Computed values

[r2SCAN on HSE06 geometries] h-BN, magnesium-on-boron substitution (MgB), at the measured lattice, charge 0, spin 1/2, about C1 symmetry, nucleus: B with 3 N at 1.43 to 1.45 Å, 1.43 Å from the atom with the most spin (remark: in a test radical the isotropic part was over 25% off the all-electron value): ¹¹B isotropic HFCC = -14.2 MHz, dipolar hyperfine coupling T of ¹¹B (A∥ = a_iso + 2T) = 4.61 MHz